Simulation summary

HCOOH* → CHOH* + O* on Mo(110) precovered with 3.6 PF3/nm² (1.12 nm² cell) was studied in optB88-vdW//rev-vdW-DF2 (remark: the same calculation in rev-vdW-DF2 missed its lab check on clean surfaces' barriers; any barrier to entering the layer is left out), where its transition-state energy referenced to the vapour-phase reactant equals -1.55 eV. Within RPBE//rev-vdW-DF2, the reaction Ru(PhEt)(chd)* → Ru(cyclo[C(CH2CH2)CHCHCHCHCH])(chd)* + H* on Ru(10-15) precovered with 5.9 NH per nm² (1.69 nm² cell, PhEt: ethylbenzene, chd: 1,3-cyclohexadiene) (remark: the layer rearranges into a higher form than its reference, and a lower one may exist; the search may have missed a lower arrangement of the layer) is found to have a transition-state energy referenced to the vapour-phase reactant of 1.84 eV and a coverage-induced shift of the transition-state energy from its clean-surface value, both relative to the gas phase of 3.64 eV. Within r2SCAN+rVV10//rev-vdW-DF2, the reaction Ir(EtCp)(chd)* → Ir(cyclo[CH2CHCHCHCHCH])(EtCp)* + H* on Ir(211) precovered with 1.6 (EtCp) per nm² (1.82 nm² cell, chd: 1,3-cyclohexadiene) (remark: the same calculation in rev-vdW-DF2 missed its lab check on clean surfaces' barriers) is found to have a transition-state energy referenced to the vapour-phase reactant of -3.41 eV.